Q: What does r2SCAN ΔSCF give for an O atom (bonded to 1 W at 1.92 Å and 2 Zr at 2.09 Å; 1.7 Å into the orthorhombic Hf0.5Zr0.5O2 from the electrode's outer plane that the polarization points towards) in a stack of orthorhombic Hf0.5Zr0.5O2 between W(001) electrodes with 6.0 more O per nm² (remark: atoms' shifts narrowly missed their lab check; one small model of the interface; the stack has a lower, rebuilt form; the shift's zero is unsure by a few tenths of an eV)?
A: The core-level O 1s binding-energy shift (relative to the mean line 3 to 5.5 Å from the metal in the orthorhombic Hf0.5Zr0.5O2) is -0.35 eV.

Task: estimate the HSE06 result for the Mn_{Si} defect in zinc-blende SiGe (No. 216) (an ordered alloy, net spin 3 μB at charge 0 and 4 μB at charge -1) (remark: may be a broken-symmetry spin state; such energies were too low in their lab check).
Answer: vertical emission energy if radiative (electron capture at charge 0) 0.63 eV, vertical photoionization energy (electron release from charge -1) 0.78 eV, vertical emission energy if radiative (hole capture at charge -1) 0.31 eV and vertical photoionization energy (hole release from charge 0) 0.46 eV

Task: estimate the r2SCAN result for an O atom (bonded to 1 In and 3 Zn at 1.95 to 2.08 Å) in amorphous In-Zn mixed oxide with a molar In-to-Zn ratio of 1:1 (defect-free, quenched sample 2) (remark: such values missed their lab check; a learned potential made the glass).
Answer: quadrupole coupling C_Q of ¹⁷O -3.21 MHz and field-gradient asymmetry η 0.51

Task: estimate the PBEsol on rescaled r2SCAN geometries result for a freestanding 0.99 nm thick membrane with (110) surface orientation, made of Al₂Cu (No. 140) (9 atomic layers, both faces Al-terminated and cut 1.35 Å above the next Al layer, with 4.9 N atoms/nm² adsorbed in an ordered layer on the top face, 300 K, current along [001]) (remark: not checked against measurements).
Answer: ballistic conductance per width 6.64 G₀/nm, ballistic conductance per cross-sectional area 0.519 ×10¹⁵ S/m², ratio to the bulk's ballistic conductance per area 0.454, ratio to the bulk's conductivity (at the same constant relaxation time) 0.233 and ratio to the clean film's ballistic conductance (along the same crystal direction) 0.560

Task: estimate the PBE0-D3(BJ)//ωB97X-D3(BJ) result for the gas-phase ion-pair formation e⁻ + ZnMe(NC4H8) → Zn(NC4H8)⁺ + CH3⁻ + e⁻ (ligand: pyrrolidino) (remark: not checked against measurements).
Answer: thermochemical threshold energy at 0 K 10.08 eV

Q: What does r2SCAN+rVV10 give for a free-standing (100) film of 6 cation layers cut from antipolar orthorhombic (Pbca) HfO2 (indexed on a 10.0 × 5.2 × 5.0 Å cell, in-plane lattice relaxed, with areas as cut, bare) (remark: the same calculation in HSE06 missed its lab check; the k-mesh can miss a band edge)?
A: The ionisation energy (from the bulk band edge, mean of both faces) is 8.07 eV.

Q: What does r2SCAN give for a Ga atom (bonded to 5 O; 3.94 Å from the defect) at interstitial H (charge -1; as H on metal; nearest metals Ga at 1.6 Å, Zn at 1.8 Å, Zn at 2.9 Å, Ga at 3.1 Å and Zn at 3.5 Å) in amorphous InGaZnO₄ (remark: such values missed their lab check; a learned potential made the glass; usually not the lowest form at this charge; includes a lasting rearrangement of the glass)?
A: The quadrupole coupling C_Q of ⁷¹Ga is 15.5 MHz and the field-gradient asymmetry η is 0.37.

Task: estimate the rev-vdW-DF2 result for MoO₂(NH₂)Br₂(ads) on β-Mo₂N(001) (Mo/N-term.).
Answer: N-H bond length within the adsorbate 1.02 Å and longest Mo-O bond length within the adsorbate 1.91 Å

Q: What does ωB97M-V/SMD//B3LYP-D4 with no outer waters and a literature proton hydration energy give for the aqueous half-reaction [Cu(C7H3NO4)(H2O)2] + e⁻ ⇌ [Cu(C7H3NO4)(H2O)]⁻ + H2O (ligand, in any protonation state: dipicolinate) (remark: this method missed its lab check; the method's mean absolute error on like measurements is 0.49 V)?
A: The standard reduction potential vs SHE is 0.04 V.

Task: estimate the r2SCAN (VASP) result for Y on Ga's site at the intrinsic stacking fault on (111) in GaAs (F-43m) (charge 0).
Answer: Bader charge of Y (on the site nearest the fault plane) 1.8 e, shortest Y-As distance (on the site nearest the fault plane) 2.720 Å, displacement of Y off its site (on the site nearest the fault plane) 0.10 Å, Bader charge of Y (far from the fault) 1.8 e, shortest Y-As distance (far from the fault) 2.714 Å and displacement of Y off its site (far from the fault) 0.02 Å

Task: estimate the scalar-relativistic r2SCAN result for a neutral Na atom interacting with a neutral Sr atom in vacuum (lowest electronic state found, the interaction energy over the bare nuclei's repulsion) (remark: not checked against measurements).
Answer: screening function (0.2 Å apart) 0.266, screening function (0.25 Å apart) 0.208, screening function (0.3 Å apart) 0.163, screening function (0.35 Å apart) 0.130, screening function (0.4 Å apart) 0.105 and screening function (0.45 Å apart) 0.0873

Task: estimate the r2SCAN+rVV10 result for the B_{Se} defect in α-GeSe (remark: this charge state isn't settled).
Answer: distance from the B atom to its nearest neighbour, Ge (charge -3) 2.07 Å and displacement of the B atom from the lattice site (charge -3) 0.27 Å